DFT results

crystal & space group & system & method & remark & result & observed \\
\hline
YP & Fm-3m & (001) surface, 5.6 Å film & DFT (PBE) & - & DOS within ~0.2 eV of E$_F$ 0.041 states/eV per atom & - \\
YNbSe$_4$ & P2/m, #10 & - & vdW-DF & doubtful: it includes the strain energy of another functional's geometry & ΔE$_f$ -1.1 eV atom⁻¹ & - \\
InAlAsSb & R3m, #160 & neutral point defect Al$_{\mathrm{In}}$, 28-atom supercell, referenced to the pure elements & PBE+D3 & doubtful: it includes the strain energy of another functional's geometry & E$_{form}$ -0.4 eV & - \\
ZnTe & F$\bar{4}$3m, #216 & (110) slab, 6.6 Å thick & DFT (PBEsol) & - & electron affinity χ 3.7 eV & ZnTe (cubic, F-43m): electron affinity = 3.5 eV \\
Ni$_3$Fe & I4/mmm, #139 & (100) slab, 5.2 Å thick & DFT (PBEsol) & - & DOS within ~0.2 eV of E$_F$ 1.210 states/eV per atom; spin polarization near the Fermi level -69.70 %; maximum local spin moment 3.019 Bohr magnetons & - \\
Ta$_2$Si & I4/mcm, #140 & - & DFT (PBEsol) & - & atomic volume 16 Å³ per atom & - \\
HfZrAs$_2$Br$_2$ & P2/m, #10 & 2D sheet, 2L & DFT (LDA) & - & E$_{vac}$ − E$_F$ 5.1 eV & - \\
GaAl$_5$N$_6$ & Cm, #8 & point defect C$_{\mathrm{N}}$ (site 6 of 6), 8.33% C-doped & hybrid DFT (HSE06) & - & theoretical widest DOS gap near the Fermi level E$_F$ 3.166 eV; theoretical highest occupied to lowest unoccupied eigenvalue gap 0.000 eV; total magnetic moment per cell 1 Bohr magnetons; maximum local spin moment 0.335 Bohr magnetons & - \\
CsGaS$_2$-mC16 & - & (001) slab, 13.8 Å thick & DFT (PBE) & - & average nearest-neighbor distance 2.617 Å; vertical distance between the film's topmost and bottommost nuclei 12.77 Å; smallest interatomic separation 2.141 Å & - \\
MnFeCo & P3m1, #156 & - & SevenNet-0 (machine-learned potential) & - & compression modulus 332 GPa & - \\
TaW$_2$Mo$_2$N$_5$ & P3m1, #156 & neutral point defect Va$_{\mathrm{Mo}}$ (site 2 of 2), 40-atom supercell, referenced to the pure elements & r²SCAN+SOC & doubtful: it includes the strain energy of another functional's geometry & E$_{form}$ -0.1 eV & - \\
VOTe & Cmmm & (100) surface, 12.8 Å film & SevenNet-0 (machine-learned potential) & - & surface energy 0.1 J/m2 & - \\
LuCuS2 & P3m1 & (11-20) surface, 3.8 Å film & DFT (PBEsol) & - & theoretical energy band gap 2.0 eV & - \\
SnGeO$_4$ & P2$_1$/c, #14 & (001) slab, 9.8 Å thick & DFT (PBEsol) & - & electron affinity χ 6.7 eV & - \\
Nb2CN & Pmmn & (001) surface, 12.5 Å film & DFT (PBE) & - & DOS within ~0.2 eV of E$_F$ 0.437 states/eV per atom & - \\
W$_5$Ge$_2$Si$_8$ & I4mm, #107 & - & DFT (PBEsol) & - & ΔE$_f$ -0.4 eV atom⁻¹ & - \\